Q: What does r2SCAN on r2SCAN+rVV10 geometries give for a C atom (in C4H12GaN2; bonded to 3 H and N; C-N 1.47 Å; one of 2 alike) of the adsorbed product of the step O-H* + Ga(NMe2)3 → O-Ga(NMe2)2* + HNMe2 on hydroxyl-terminated wurtzite ZnO(0001) with bridging OH at a surface density of 5.6 nm⁻² (surface concentration Γ = 0.92 nm⁻²) (remark: the slab has an unscreened polarization field; the product may have lower forms)?
A: The ground-state Bader charge of C is 0.32 e, the Bader atomic charge q(C) in the core-hole final state, hole charge counted is -0.80 e, the adsorbate's uptake of Bader electrons in response to core ionisation (overstates the charge transfer) is 0.16 and the difference between the highest and lowest initial-state C 1s shifts of like atoms is 0.08 eV.

Task: estimate the HSE06 result for Tc on Zr's site in monoclinic ZrO2 in P21/c (charge +1, spin 1, about C1 symmetry, nucleus: Zr with 7 O at 2.04 to 2.28 Å, 3.43 Å from the atom with the most spin) (remark: hardly checked against measurements for such a metal; the isotropic part is numerically unsure by about 3 MHz; the isotropic part lacks core polarization).
Answer: a_iso(⁹¹Zr) -6.08 MHz

Q: What does DD-r2SCAN + one-dimensional multiphonon theory with HSE06 coupling give for the Tc_In defect in bixbyite In2O3 (on In bonded to 6 O at 2.19 Å on average, magnetization 2 μB per cell at charge +2 and 3 μB per cell at charge +1, not the lowest-energy form at charge +1) (remark: from an extrapolated curve; other routes probably dominate; such values missed their lab check badly, and real capture can be far faster)?
A: The electron capture cross-section σn at 300 K via direct multiphonon emission, defect charge q = +2 before capture is 4.4e-18 cm².

Task: estimate the HSE06 result for the Sc_Si-Cl_C associate in 4H-SiC (4H polytype, charge +1, spin 1/2, on the quasi-cubic site of C and the quasi-cubic site of Si, about Cs symmetry, nucleus: Sc with 4 C at 2.06 to 2.36 Å and 1 Cl at 2.49 Å, part of the defect, 4.11 Å from the atom with the most spin).
Answer: site spin magnetisation (Voronoi-cell integration) 0.002 electrons and d contribution to the site's PAW-sphere spin magnetisation 0.002 electrons

Q: What does r2SCAN+rVV10 give for a C atom (bonded to O and S) of intact adsorbed COS on clean Ru(0001) (surface concentration Γ = 0.99 nm⁻²) (remark: at best metastable, as a reacted form is lower)?
A: The C–O bond length is 1.15 Å, the C–S bond length is 1.59 Å and the height above the topmost non-hydrogen atom of the adsorbate-free surface is 3.0 Å.

Q: What does PBEsol on rescaled r2SCAN geometries give for cleavage fracture on (100) planes in cubic AlSb in F-43m (stepped fracture surface, lateral cell size 6.18 Å by 6.18 Å) (remark: not checked against measurements; the clean faces are a reconstruction, which may need heat to form; may depend on the slab's thickness)?
A: The ideal work of separation to form two relaxed surfaces in the most favorable configuration found with r2SCAN is 1.605 J m⁻².

Q: What does harmonic transition-state theory on rev-vdW-DF2 give for the reaction NiO(iPr-dad)* → NiO* + iPr-dad* on Ni(111) (iPr-dad: 1,4-diisopropyl-1,4-diazabutadiene) (remark: this method missed its lab check on barriers)?
A: The log10 kf(200 °C) in s⁻¹ is 1.2, the log10 kf(300 °C) in s⁻¹ is 3.2, the log10 kf(400 °C) in s⁻¹ is 4.6 and the log10 of the reverse reaction rate per site in s⁻¹ at unit coverages and 300 °C is 9.9.

Task: estimate the r2SCAN result for Br trapped at a vacancy of Al in TiAl in P4/mmm (Br next to 8 Ti and 4 Al) (remark: run without spin, though r2SCAN would give the crystal moments).
Answer: q_Bader(Br) -1.04 e and Br Bader volume 22.6 Å³

Q: What does LDA on r2SCAN+rVV10 geometries give for a free-standing (011) slab of polar orthorhombic (Pca21) HfO2 with 8 cation layers (polar c axis, NH2⁻ groups added to the positive face and H⁺ ions to the negative face, 1 of each per 37 Å² surface cell) (remark: not checked against measurements; the bare film is only metastable)?
A: The E(products) − E(reactants) per pair of charges put on the faces when the bare slab takes up NH3 is -2.501 eV.

Task: estimate the binary-encounter-Bethe (BEB) theory on G0W0 levels//ωB97X-D3(BJ) result for gaseous SeOCl (name: chlorooxoselenium) (remark: this method missed its lab check).
Answer: peak total electron-impact ionisation cross-section 8.59 Å²

Task: estimate the harmonic transition-state theory on rev-vdW-DF2 result for the reaction H2O* → OH* + H* on Mo(321) precovered with 3.6 N(CH3)2 per nm² (1.11 nm² cell) (remark: this method missed its lab check on clean surfaces' barriers; any barrier to entering the layer is left out).
Answer: log10 of the reactive sticking coefficient at 300 °C, neglecting site blocking by the layer -0.3

Task: estimate the r2SCAN result for a Ga atom (bonded to 4 O; 3.80 Å from the defect) (the higher in shift of 2 such) at an O vacancy with one H 3.9 Å away (charge -1; as H on metal; the missing O was bonded to 4 Zn; the metals nearest to the vacant site are Zn at 1.6 Å, Zn at 1.8 Å, Zn at 1.9 Å, Zn at 2.1 Å and Zn at 2.9 Å) in amorphous Ga-Zn mixed oxide with a molar Ga-to-Zn ratio of 1:2 (remark: not checked against measurements; a learned potential made the glass; it may ionize in a larger cell; metals trap two of the electrons, and in HSE06 such forms are almost never as stable as charge +1; without the cell's charged background, about 0.2 eV higher per unit of positive charge; with the core hole its sign may differ).
Answer: initial-state Ga 1s core-level binding energy shift relative to the Ga average in the defect-free film -0.75 eV and initial-state chemical shift of the Ga 1s XPS binding energy from the same atom's defect-free value -0.33 eV